DFT results

[r2SCAN and HSE06] NaCuZr2F11 in P-1: ωLO,max = 684 cm^-1
[r2SCAN] MgCrSe2 in P4/mmm, 300 K: phonon frequency below which 50% of the heat is carried for a grain size of 100 nm = 89 cm^-1, phonon frequency below which 90% of the heat is carried for a grain size of 100 nm = 144 cm^-1
[r2SCAN] Al9Si2O16(BO3) in Cm (remark: signs depend on the cell's orientation): r11^el = -0.03 pm/V, r33^el = -0.09 pm/V, r31^el = 0.01 pm/V, r62^el = -0.06 pm/V, r42^el = -0.07 pm/V, r13^el = 0.01 pm/V
[r2SCAN] Ti3SiC in Cmcm: ωp (E ∥ a) = 5.3 eV, plasma energy ħω_p in the b direction = 2.6 eV, ωp (E ∥ c) = 3.1 eV
[r2SCAN+SOC] Hg3Se2S in Cc, electrons (remark: The undoped crystal's own electrons and holes change the coefficient by 10 μV/K or more up to 10¹⁸ per cm³ at 300 K, up to 10¹⁹ at 600 K and up to 10¹⁹ at 900 K, and the second set's often at heavier doping and lower temperature too. Those values hang on the gap, and on giving electrons and holes the same relaxation time. r2SCAN can close a real gap. HSE06 gives these bands no gap): Seebeck coefficient α for a doping density of 1e+18/cm³ at 900 K = -37 uV/K, Seebeck coefficient α for a doping density of 1e+19/cm³ at 900 K = -56 uV/K, Seebeck coefficient α for a doping density of 1e+20/cm³ at 900 K = -66 uV/K
[r2SCAN] Ta2O5 in Pmmn, at 600 K: lattice contribution to the thermal conductivity along a within one grain of size 100 nm = 4.2 W/m-K, grain-interior phonon thermal conductivity parallel to b at 100 nm grain size = 2.5 W/m-K, c-axis lattice thermal conductivity of a single 100 nm grain = 8.0 W/m-K
[r2SCAN] YbNbO4 in C2/c: net spin moment = 0.17 μB per atom
[r2SCAN] Ca3MoN4 in Pmn21, 300 K: lattice contribution to the thermal conductivity along a within one grain of size 100 nm = 6.1 W/m-K, grain-interior phonon thermal conductivity parallel to b at 100 nm grain size = 4.2 W/m-K, c-axis lattice thermal conductivity of a single 100 nm grain = 8.6 W/m-K